Simulation summary

α-Y2TiO5 / DFT-PBEsol / magnetic moment 0.00 μB/atom
CaTa11Si24 (C2, No. 5) / DFT-r2SCAN / magnetic moment 0.00 μB/atom
Sc2TeSe2 (Immm, No. 71) / r²SCAN+rVV10 / magnetic moment 0.00 μB/atom
FeGa2Se4 (P-42m) / DFT-r2SCAN / magnetic moment 0.00 μB/atom
Y5W2O12 (C2/m) / r²SCAN+rVV10 (remark: the magnetic order is undecided) / magnetic moment 0.00 μB/atom
LiCu2TaSe4 (P-42m) / DFT-r2SCAN / magnetic moment 0.00 μB/atom
Y7Zr8VN16 (P-1) / DFT-r2SCAN / magnetic moment 0.00 μB/atom
Th2Ge3 (Immm, No. 71) / DFT-r2SCAN / magnetic moment 0.00 μB/atom
ZnZr6N4 (Cmcm, No. 63) / r²SCAN+rVV10 / magnetic moment 0.00 μB/atom
Hg2SnSiP4 (I-4) / DFT-HSE06 / magnetic moment 0.00 μB/atom
CuAg3In (Pnma, No. 62) / DFT-r2SCAN / magnetic moment 0.00 μB/atom
Sc4Sb3S (Cmmm, No. 65) / DFT-PBEsol / magnetic moment 0.00 μB/atom
Na3SrMnN3 (P-31m) / DFT-r2SCAN (remark: the magnetic order is undecided) / magnetic moment 0.12 μB/atom
CaY3Ti4O12 (Pm, No. 6) / DFT-r2SCAN (remark: the magnetic order is undecided) / magnetic moment 0.15 μB/atom
AgCd2InS4 (Pmn21) / DFT-HSE06 / magnetic moment 0.00 μB/atom
Fe2Co2Al7 (C2/m) / DFT-r2SCAN / magnetic moment 0.46 μB/atom